RPBE predicts that Al_i diffusion along the Σ3 (111)[1-10] symmetric tilt boundary in IrAl (CsCl type) (remark: not checked against measurements; the defect's lowest form includes an antisite, and might come apart) has a point-defect segregation energy from bulk IrAl (negative if exothermic) of -7.46 eV.

RPBE gives diffusion of the Al vacancy along the metastable form of the coincidence interface of IrAl(110) with O-terminated α-quartz SiO2(0001) (matched at 10:6 surface cells, rotated by 0°, SiO2 strained by 1.4% and -0.6%) (remark: the same calculation in r2SCAN missed its lab check; an idealized interface; the clean interface may be only metastable) a point-defect segregation energy from bulk IrAl (negative if exothermic) of 0.77 eV.